{"compound": "Ti₂VN₃", "space_group": "#194", "system": "hydrogen in an interstitial position", "method": "r²SCAN", "Eb of one added H atom [eV]": -1.57, "effective volume of one added hydrogen atom [Å3]": 3.0, "total magnetic moment of the cell with one extra H atom relative to the pristine cell [μ_B]": 0.42}
{"compound": "TiCoRuGa", "space_group": "#216", "system": "hydrogen in an interstitial position", "method": "r²SCAN", "Eb of one added H atom [eV]": -0.69, "effective volume of one added hydrogen atom [Å3]": 4.7, "total magnetic moment of the cell with one extra H atom relative to the pristine cell [μ_B]": 0.69}
{"compound": "ScPt₄Al", "space_group": "#139", "system": "hydrogen in an interstitial position", "method": "r²SCAN", "Eb of one added H atom [eV]": -0.33, "effective volume of one added hydrogen atom [Å3]": 4.0, "total magnetic moment of the cell with one extra H atom relative to the pristine cell [μ_B]": 0.00}
{"compound": "LuIn₃", "space_group": "#221", "system": "hydrogen in an interstitial position", "method": "MS2", "remark": "in a cell of 8 atoms", "Eb of one added H atom [eV]": -0.64, "effective volume of one added hydrogen atom [Å3]": 5.7}
{"compound": "SrB₆O₁₀", "space_group": "#4", "system": "hydrogen in an interstitial position", "method": "r²SCAN", "Eb of one added H atom [eV]": -3.33, "effective volume of one added hydrogen atom [Å3]": 6.3, "total magnetic moment of the cell with one extra H atom relative to the pristine cell [μ_B]": 1}
{"compound": "Hf₂WC₃", "space_group": "#12", "system": "hydrogen in an interstitial position", "method": "r²SCAN", "Eb of one added H atom [eV]": -1.54, "effective volume of one added hydrogen atom [Å3]": 4.3, "total magnetic moment of the cell with one extra H atom relative to the pristine cell [μ_B]": 0.00}
{"compound": "WC-type MoC", "system": "hydrogen in an interstitial position", "method": "r²SCAN", "Eb of one added H atom [eV]": -0.55, "effective volume of one added hydrogen atom [Å3]": 2.5, "total magnetic moment of the cell with one extra H atom relative to the pristine cell [μ_B]": 0.00}
{"compound": "LiAu₁₄Zn₁₀In₃", "space_group": "#146", "system": "hydrogen in an interstitial position", "method": "r²SCAN", "Eb of one added H atom [eV]": -0.62, "effective volume of one added hydrogen atom [Å3]": 1.4, "total magnetic moment of the cell with one extra H atom relative to the pristine cell [μ_B]": 0.00}
{"compound": "CaPd6Bi", "space_group": "P-6m2", "system": "interstitial H", "method": "r²SCAN", "Eb of one added H atom [eV]": 0.79, "effective volume of one added hydrogen atom [Å3]": 3.1, "total magnetic moment of the cell with one extra H atom relative to the pristine cell [μ_B]": 0.00}
{"compound": "Sn₅Te₆", "space_group": "#12", "system": "hydrogen in an interstitial position", "method": "r²SCAN", "Eb of one added H atom [eV]": -0.49, "effective volume of one added hydrogen atom [Å3]": 16.3, "total magnetic moment of the cell with one extra H atom relative to the pristine cell [μ_B]": 0.00}
{"compound": "MgHf₂TiN₄", "space_group": "#152", "system": "hydrogen in an interstitial position", "method": "r²SCAN", "Eb of one added H atom [eV]": -1.81, "effective volume of one added hydrogen atom [Å3]": 4.0, "total magnetic moment of the cell with one extra H atom relative to the pristine cell [μ_B]": 0.00}
{"compound": "IrIn₃", "space_group": "#62", "system": "hydrogen in an interstitial position", "method": "r²SCAN", "Eb of one added H atom [eV]": -0.38, "effective volume of one added hydrogen atom [Å3]": 5.3, "total magnetic moment of the cell with one extra H atom relative to the pristine cell [μ_B]": 0.00}
{"compound": "Co2BeSi", "space_group": "Fm-3m", "system": "interstitial H", "method": "r²SCAN", "remark": "in a cell of 16 atoms", "Eb of one added H atom [eV]": -1.41, "effective volume of one added hydrogen atom [Å3]": 4.0}
{"compound": "RhSn4", "space_group": "P3121", "system": "interstitial H", "method": "r²SCAN", "Eb of one added H atom [eV]": -0.61, "effective volume of one added hydrogen atom [Å3]": 7.2, "total magnetic moment of the cell with one extra H atom relative to the pristine cell [μ_B]": 0.00}
{"compound": "Nd₂ThAs₃", "space_group": "#71", "system": "hydrogen in an interstitial position", "method": "r²SCAN+rVV10", "remark": "4f moments left out", "Eb of one added H atom [eV]": -0.32, "effective volume of one added hydrogen atom [Å3]": 1.7, "total magnetic moment of the cell with one extra H atom relative to the pristine cell [μ_B]": 0.00}
{"compound": "Sr₃Ag₂Ga₉", "space_group": "#71", "system": "hydrogen in an interstitial position", "method": "r²SCAN", "Eb of one added H atom [eV]": -0.24, "effective volume of one added hydrogen atom [Å3]": 5.3, "total magnetic moment of the cell with one extra H atom relative to the pristine cell [μ_B]": 0.00}
{"compound": "Ca₆Mg₂₀In₃", "space_group": "#166", "system": "hydrogen in an interstitial position", "method": "r²SCAN", "Eb of one added H atom [eV]": 0.53, "effective volume of one added hydrogen atom [Å3]": -1.8, "total magnetic moment of the cell with one extra H atom relative to the pristine cell [μ_B]": 0.00}
{"compound": "CoNiBe₂", "space_group": "#225", "system": "hydrogen in an interstitial position", "method": "r²SCAN", "remark": "in a cell of 16 atoms", "Eb of one added H atom [eV]": -0.45, "effective volume of one added hydrogen atom [Å3]": 2.4}
{"compound": "FeNi6Al", "space_group": "Fm-3m", "system": "interstitial H", "method": "r²SCAN", "Eb of one added H atom [eV]": 0.06, "effective volume of one added hydrogen atom [Å3]": 2.0, "total magnetic moment of the cell with one extra H atom relative to the pristine cell [μ_B]": -0.47, "total moment difference M_tot(host) − M_tot(host + one H atom) [μ_B]": 0.47}
{"compound": "TaAlB₄", "space_group": "#71", "system": "hydrogen in an interstitial position", "method": "r²SCAN", "remark": "in a cell of 18 atoms", "Eb of one added H atom [eV]": -1.84, "effective volume of one added hydrogen atom [Å3]": 3.2}
{"compound": "Nb₂MoB₆", "space_group": "#191", "system": "hydrogen in an interstitial position", "method": "r²SCAN", "Eb of one added H atom [eV]": -2.30, "effective volume of one added hydrogen atom [Å3]": 3.0, "total magnetic moment of the cell with one extra H atom relative to the pristine cell [μ_B]": 0.12}
{"compound": "MgHf₂TaN₄", "space_group": "#123", "system": "hydrogen in an interstitial position", "method": "r²SCAN", "Eb of one added H atom [eV]": -1.72, "effective volume of one added hydrogen atom [Å3]": 3.4, "total magnetic moment of the cell with one extra H atom relative to the pristine cell [μ_B]": 0.00}
{"compound": "Sc₃Ti₆C₈", "space_group": "#162", "system": "hydrogen in an interstitial position", "method": "r²SCAN", "Eb of one added H atom [eV]": 1.37, "effective volume of one added hydrogen atom [Å3]": -1.4, "total magnetic moment of the cell with one extra H atom relative to the pristine cell [μ_B]": -0.88}
{"compound": "NiPdPt₂", "space_group": "#123", "system": "hydrogen in an interstitial position", "method": "r²SCAN", "Eb of one added H atom [eV]": -0.20, "effective volume of one added hydrogen atom [Å3]": 2.6, "total magnetic moment of the cell with one extra H atom relative to the pristine cell [μ_B]": -0.22, "total moment difference M_tot(host) − M_tot(host + one H atom) [μ_B]": 0.22}